diffusion of the pair of substitutional S and a vacancy on Si sites along the (111) twin boundary in MnP-type NiSi / r²SCAN (remark: not checked against measurements) / segregation energy from the same defect in bulk NiSi (negative if bound) -1.14 eV